First-principles data

compound & system & functional & remark & mean effective coordination number of Ti & mean bond length of Ti [Å] & mean Bader charge of Ti [e] & mean change in the bond vectors far from the dopants [Å] \\
\hline
free-standing (100) slab of polar orthorhombic (Pca21) ZrO2 with 6 cation layers & polar axis c, 1×2 cell, bare, doped with 1 Ti for Zr per 51 Å² cell, dopants in the second cation layer & r2SCAN+rVV10 & not checked against measurements; the doped film is only metastable & 4.1 & 1.873 & 2.29 & 0.03 \\